{"formula": "loss of NH2 from MoO(NH2)2 to give MoO(NH2) in the gas phase", "xc": "PBE0-D3(BJ)//ωB97X-D3(BJ)", "remark": "not checked against measurements; a ground state's spin is unsure", "bond dissociation energy at 0 K [eV]": 3.43}
{"formula": "vapor-phase elimination of atomic I from RuI(CO)2 to give Ru(CO)2", "xc": "B2GP-PLYP-D3(BJ)//ωB97X-D3(BJ)", "remark": "not checked against measurements", "bond dissociation energy at 0 K [eV]": 2.67}
{"formula": "gas-phase dissociation SiF3(OEt) → SiF3 + OEt", "xc": "PBE0-D3(BJ)//ωB97X-D3(BJ)", "remark": "not checked against measurements; a structure keeps a stray imaginary mode", "bond dissociation energy at 0 K [eV]": 5.08}
{"formula": "gas-phase dissociation CoCp(CO)(N2) → CoCp(CO) + N2", "xc": "ωB97M-V//ωB97X-D3(BJ)", "remark": "not checked against measurements; a ground state's spin is unsure", "bond dissociation energy at 0 K [eV]": 0.07}
{"formula": "gas-phase dissociation disilazane → SiH3NH + SiH3", "xc": "ωB97M-V//ωB97X-D3(BJ)", "remark": "not checked against measurements", "bond dissociation energy at 0 K [eV]": 4.66}
{"formula": "loss of NH2 from TaF4(NH2) to give TaF4 in the gas phase", "xc": "B2GP-PLYP-D3(BJ)//ωB97X-D3(BJ)", "remark": "not checked against measurements", "bond dissociation energy at 0 K [eV]": 4.27}
{"formula": "gas-phase dissociation HfCp(OMe)3 → HfCp(OMe)2 + OCH3", "xc": "B2GP-PLYP-D3(BJ)//ωB97X-D3(BJ)", "remark": "not checked against measurements", "bond dissociation energy at 0 K [eV]": 4.94}
{"formula": "loss of OH from ZnCl(OH) to give ZnCl in the gas phase", "xc": "r²SCAN-D4//ωB97X-D3(BJ)", "remark": "not checked against measurements", "bond dissociation energy at 0 K [eV]": 4.02}
{"formula": "vapor-phase elimination of atomic Br from CHCl2Br to give CHCl2", "xc": "B2GP-PLYP-D3(BJ)//ωB97X-D3(BJ)", "remark": "not checked against measurements", "bond dissociation energy at 0 K [eV]": 2.43}
{"formula": "the gas-phase dissociation BO → B + O", "xc": "ωB97M-V//ωB97X-D3(BJ)", "remark": "not checked against measurements", "bond dissociation energy at 0 K [eV]": 8.26}
{"formula": "gas-phase dissociation AlMe(OH2) → AlMe + H2O", "xc": "CCSD(T)//ωB97X-D3(BJ)", "remark": "not checked against measurements", "bond dissociation energy at 0 K [eV]": 0.27}
{"formula": "the gas-phase dissociation Si(NEt2) → Si + NEt2", "xc": "ωB97M-V//ωB97X-D3(BJ)", "remark": "not checked against measurements", "bond dissociation energy at 0 K [eV]": 3.88}
{"formula": "vapor-phase elimination of atomic H from C2H5 to give C2H4", "case": "parent molecule: ethyl radical", "xc": "B2GP-PLYP-D3(BJ)//ωB97X-D3(BJ)", "remark": "not checked against measurements", "bond dissociation energy at 0 K [eV]": 1.52}
{"formula": "vapor-phase elimination of atomic F from TiOF to give TiO", "xc": "B2GP-PLYP-D3(BJ)//ωB97X-D3(BJ)", "remark": "not checked against measurements", "bond dissociation energy at 0 K [eV]": 5.79}
{"formula": "vapor-phase elimination of atomic Cl from TiClBr to give TiBr", "xc": "B2GP-PLYP-D3(BJ)//ωB97X-D3(BJ)", "remark": "not checked against measurements", "bond dissociation energy at 0 K [eV]": 5.06}
{"formula": "the gas-phase dissociation Te(NH2) → Te + NH2", "xc": "r²SCAN-D4//ωB97X-D3(BJ)", "remark": "not checked against measurements", "bond dissociation energy at 0 K [eV]": 2.17}
{"formula": "gas-phase dissociation SiH2Et → SiHEt + H", "xc": "r²SCAN-D4//ωB97X-D3(BJ)", "remark": "not checked against measurements", "bond dissociation energy at 0 K [eV]": 3.09}
{"formula": "gas-phase dissociation Si(vinyl)F2 → Si(vinyl)F + F", "xc": "ωB97M-V//ωB97X-D3(BJ)", "remark": "not checked against measurements", "bond dissociation energy at 0 K [eV]": 4.87}
{"formula": "gas-phase dissociation AlCl3(NMe3) → AlCl3 + NMe3", "xc": "ωB97M-V//ωB97X-D3(BJ)", "remark": "not checked against measurements", "bond dissociation energy at 0 K [eV]": 1.89}
{"formula": "the gas-phase dissociation CClI3 → CClI2 + I", "xc": "ωB97M-V//ωB97X-D3(BJ)", "remark": "not checked against measurements", "bond dissociation energy at 0 K [eV]": 1.54}
{"formula": "gas-phase dissociation GeMe3(NC4H8) → GeMe3 + NC4H8", "case": "ligand: pyrrolidino", "xc": "B2GP-PLYP-D3(BJ)//ωB97X-D3(BJ)", "remark": "not checked against measurements", "bond dissociation energy at 0 K [eV]": 3.29}
{"formula": "the gas-phase dissociation Zr(NEt2) → Zr + NEt2", "xc": "B2GP-PLYP-D3(BJ)//ωB97X-D3(BJ)", "remark": "not checked against measurements; a ground state's spin is unsure; an atom's spin-orbit lowering may be too small", "bond dissociation energy at 0 K [eV]": 3.51}
{"formula": "the gas-phase dissociation IrBr(CO) → Ir(CO) + Br", "xc": "r²SCAN-D4//ωB97X-D3(BJ)", "remark": "not checked against measurements", "bond dissociation energy at 0 K [eV]": 3.00}
{"formula": "the gas-phase dissociation Co(SiCl3) → Co + SiCl3", "xc": "PBE0-D3(BJ)//ωB97X-D3(BJ)", "remark": "not checked against measurements", "bond dissociation energy at 0 K [eV]": 2.59}